Calculated properties

CuRh (112̄0) (space group P6̄m2), slab thickness = 6.7 Å / LDA (remark: doubtful: it includes the strain energy of another functional's geometry) / surface energy: 2.39 J m⁻²
CoFe (101̄0) (space group R3̄m), slab thickness = 5.7 Å / PBEsol / surface energy: 2.76 J m⁻²
Mo₂Nb₂W₃ (100) (space group C2/m), slab thickness = 4.9 Å / PBE (remark: doubtful: it includes the strain energy of another functional's geometry) / surface energy: 3.24 J m⁻²
MgNbO₆Ta (100) (space group P4₂nm), slab thickness = 7.2 Å / MACE-MPA-0+D3(BJ) (machine-learned potential) / surface energy: 1.24 J m⁻²
L12 Au3Ag (space group Pm-3m), (111) surface, 9.4 Å film / r²SCAN / surface energy: 0.89 J m⁻²
ordered Hf₀.₅Zr₀.₅O₂ (001) (space group P2₁), slab thickness = 10.5 Å / AM05 / surface energy: 2.57 J m⁻²
PtPdSi2 (space group Pmn21), (100) surface, 7.1 Å film / PET-MAD-S 1.6 (machine-learned potential) / surface energy: 1.53 J m⁻²
Ti4CN (space group Cmmm), (100) surface, 14.1 Å film / PET-MAD-S 1.6 (machine-learned potential) / surface energy: 2.69 J m⁻²